DFT (r2SCAN) run on Al3YN4 (#8), P interstitial (P_i), alloy with ordered site occupancies (remark: this charge state isn't settled) finished: d_NN(P–N) at q = 0 = 1.68 angstrom, d_NN(P–N) at q = -1 = 1.67 angstrom
DFT (r2SCAN) run on Al7BN8 (#8), substitutional P on the B site (PB), alloy with ordered site occupancies finished: d_NN(P–N) at q = +2 = 1.68 angstrom, P dopant offset from the lattice site at q = +2 = 0.04 angstrom, d_NN(P–N) at q = 0 = 1.75 angstrom, P dopant offset from the lattice site at q = 0 = 0.04 angstrom, d_NN(P–N) at q = -2 = 1.81 angstrom, P dopant offset from the lattice site at q = -2 = 0.51 angstrom
DD-RSH-CAM run on ordered Sc0.125Al0.875N (#8), substitutional P on the Al site (PAl), atomically ordered alloy, substitution at the 2a Wyckoff site, 4 neighbouring N atoms, average site–N distance 1.91 Å finished: d_NN(P–N) at q = +2 = 1.66 angstrom, P dopant offset from the lattice site at q = +2 = 0.01 angstrom, d_NN(P–N) at q = 0 = 1.72 angstrom, P dopant offset from the lattice site at q = 0 = 0.16 angstrom, d_NN(P–N) at q = -1 = 1.69 angstrom, P dopant offset from the lattice site at q = -1 = 0.60 angstrom